Computed values

Crystal & Symmetry & Method & Result \\
\hline
HfRhSi & Pnma & r2SCAN meta-GGA & DOS(E$_F$) (with SOC) 0.64 per eV per atom; atomisation energy per atom including spin-orbit effects 6.43 eV/atom \\
Au$_2$ZrSn & I4/mmm & r2SCAN meta-GGA & DOS(E$_F$) (with SOC) 0.41 per eV per atom \\
HfAgZn & P4/nmm & r2SCAN meta-GGA & DOS(E$_F$) (with SOC) 0.45 per eV per atom \\
BaCa$_3$Ir & P6$_3$/mmc & r2SCAN meta-GGA & DOS(E$_F$) (with SOC) 0.55 per eV per atom \\